Calculated properties

aqueous oxidation of the Si-Si bond of Si(NH2)3-SiH3 (a cluster model of silicon-rich nitride) by peracetic acid, 3 further explicit waters, etchant at 1 mol/L, multistep oxidation
functional: ωB97M-V/C-PCM//B3LYP-D4
remark: this method missed its lab check; the change with temperature is unreliable
log10 of the Eyring rate constant per bond (s⁻¹) at 80 °C and 1 M etchant: 4.4

β-Si3N4, complex of a Ge substitutional on Si and a P substitutional on Si, charge 0, spin 1/2, about C1 symmetry, nucleus: Si with 4 N at 1.72 to 1.74 Å, 5.93 Å from the atom with the most spin
functional: HSE06 hybrid DFT
remark: this charge is never the stable one; the isotropic part lacks core polarization
²⁹Si HFC Axx (principal value of smallest magnitude): -24.2 MHz
²⁹Si principal hyperfine coupling constant (intermediate in magnitude): -24.3 MHz
largest-magnitude principal value of the ²⁹Si hyperfine tensor: -28.4 MHz

m-ZrO2, complex of a F substitutional on O and an Y substitutional on Zr, charge -1, spin 1/2, on the O site with 3 Zr at a mean 2.09 Å, about C1 symmetry, nucleus: Zr with 7 O at 2.06 to 2.25 Å, 3.4 Å from the atom with the most spin
functional: HSE06 hybrid DFT
remark: hardly checked against measurements for such a metal; much of the isotropic part may be the PAW potential's error; the isotropic part is numerically unsure by about 3 MHz; the orbital term is left out, and may be large; the isotropic part lacks core polarization
A(⁹¹Zr) principal value (smallest in magnitude): -3.67 MHz
zirconium-91 principal hyperfine coupling (intermediate in magnitude): -7.04 MHz
largest-magnitude principal value of the ⁹¹Zr hyperfine tensor: -7.46 MHz

H adatom on Ir(111) with a preadsorbed N,N′-dimethylacetamidinate coverage of 2.5 nm⁻², 1.61 nm² cell, Me-amd: N,N'-dimethylacetamidinate
functional: RPBE//rev-vdW-DF2
remark: the same calculation in rev-vdW-DF2 missed its lab check on clean surfaces; the clean surface's cell may differ in width
shift in adsorption energy vs. the clean surface (positive if weaker): 0.09 eV